Formula  Space group  Theory  Result  experimental value
LaCo2As2  P4/nmm  PBE  density 8.01 g/cm³; energy above competing phases -9 meV/atom; cohesive energy 4.79 eV/atom; states at Fermi level 0.64 per eV per atom  -
La₂MnMoO₆  P2₁/c  r2SCAN  density 6.66 g/cm³; energy above competing phases 42 meV/atom; cohesive energy 6.28 eV/atom  -
Cs₄NiPtAs₄  C2/m  r2SCAN  density 5.41 g/cm³; energy above competing phases -3 meV/atom; cohesive energy 3.06 eV/atom  -
BaSrTh2O6  R32  r2SCAN  density 7.29 g/cm³; cohesive energy 6.88 eV/atom  -
IrSeBr  C2/m  r2SCAN+D4  density 8.47 g/cm³  -
Na₂ZnCl₄  I4̄2d  r2SCAN+rVV10  density 2.42 g/cm³; cohesive energy 3.14 eV/atom  -
α-PbSnF₄  P4/nmm  r2SCAN+rVV10  density 7.12 g/cm³; energy above competing phases -6 meV/atom; cohesive energy 4.21 eV/atom  density = 6.57 g/cm³ (tetragonal, X-ray density)
BiSeI  Pnma  r2SCAN+rVV10  density 6.97 g/cm³; energy above competing phases -20 meV/atom; cohesive energy 2.73 eV/atom  density = 7.16 g/cm³ (298 K, X-ray)
Rb₂AgInBr₆  Pmc2₁  r2SCAN+rVV10  density 4.69 g/cm³; energy above competing phases 39 meV/atom; cohesive energy 2.92 eV/atom  -
LiMnN₂  Pna2₁  r2SCAN  density 3.48 g/cm³; energy above competing phases 134 meV/atom; cohesive energy 4.01 eV/atom; states at Fermi level 0.13 per eV per atom  -
Nd₅As₂Te  I4/mcm  PBE  density 7.36 g/cm³; energy above competing phases 64 meV/atom; states at Fermi level 1.09 per eV per atom  -
KLi₂(OH)₃  P2₁/m  r2SCAN+rVV10  density 2.09 g/cm³; energy above competing phases -30 meV/atom; cohesive energy 3.82 eV/atom  -
Li₂CoFe₃O₆  P1  r2SCAN+U  density 5.01 g/cm³; energy above competing phases 32 meV/atom  -
ReAlSi  P4/nmm  r2SCAN  density 9.89 g/cm³; energy above competing phases -126 meV/atom; cohesive energy 5.79 eV/atom  -
SrCaRh  Pnma  PBE  density 4.56 g/cm³; cohesive energy 3.34 eV/atom; states at Fermi level 0.59 per eV per atom  -
CsBaNbSe₄  P2₁  PBE  density 4.20 g/cm³; cohesive energy 4.22 eV/atom  -
Mg₂Cd₃Pb₄  I4/mmm  r2SCAN  density 8.71 g/cm³; cohesive energy 2.00 eV/atom; states at Fermi level 0.43 per eV per atom  -
NiMn₁₂Cl₂₀F₆  P3̄  r2SCAN+U+rVV10  density 3.11 g/cm³; energy above competing phases 44 meV/atom  -
ScPtCu  Pmma  r2SCAN  density 10.19 g/cm³; energy above competing phases 49 meV/atom; cohesive energy 5.36 eV/atom; states at Fermi level 0.52 per eV per atom  -
AgSH  P2₁3  r2SCAN  density 3.69 g/cm³; energy above competing phases 42 meV/atom; cohesive energy 2.82 eV/atom  -
Sr₁₀Mn₇Re₈O₄₄  R3̄  r2SCAN+U  density 6.15 g/cm³; energy above competing phases 34 meV/atom; states at Fermi level 0.12 per eV per atom  -
Cs2MnCl4  I4/mmm  r2SCAN+U  density 3.40 g/cm³; energy above competing phases -9 meV/atom  -
Co2IrPd2  P63/mmc  r2SCAN  density 12.95 g/cm³; energy above competing phases 29 meV/atom; cohesive energy 4.94 eV/atom; states at Fermi level 0.68 per eV per atom  -
Cs₂Cd₃Te₄  Ibam  r2SCAN+rVV10  density 5.42 g/cm³; energy above competing phases -35 meV/atom; cohesive energy 2.60 eV/atom  Cs2Cd3Te4 (phase not stated): density = 5.54 g/cm³
CuB₅Se₄  I4̄  r2SCAN  density 5.22 g/cm³; cohesive energy 4.41 eV/atom  -
Ta₂CN  P6₃/mmc  r2SCAN  density 14.51 g/cm³; energy above competing phases 116 meV/atom; cohesive energy 7.99 eV/atom; states at Fermi level 0.25 per eV per atom  -
Rh₅Be₄Ge  Cmmm  r2SCAN  density 9.19 g/cm³; energy above competing phases 41 meV/atom; cohesive energy 5.26 eV/atom; states at Fermi level 0.24 per eV per atom  -
SrCa2Mn2O7  I4/mmm  r2SCAN  density 4.78 g/cm³; energy above competing phases 12 meV/atom; cohesive energy 5.42 eV/atom  -
WNiP  P4/nmm  r2SCAN  density 12.29 g/cm³; energy above competing phases 135 meV/atom; cohesive energy 5.60 eV/atom; states at Fermi level 0.66 per eV per atom  -
potassium graphite (KC₈)  -  r2SCAN+rVV10  density 2.01 g/cm³; energy above competing phases -11 meV/atom; cohesive energy 7.00 eV/atom; states at Fermi level 0.20 per eV per atom  -
TlBiO₂  C2/c  r2SCAN+rVV10  density 9.05 g/cm³; energy above competing phases 17 meV/atom; cohesive energy 3.73 eV/atom  -
Ca₃Fe₂O₅Br₂  Fmm2  r2SCAN  density 4.07 g/cm³; energy above competing phases 10 meV/atom; cohesive energy 5.09 eV/atom  -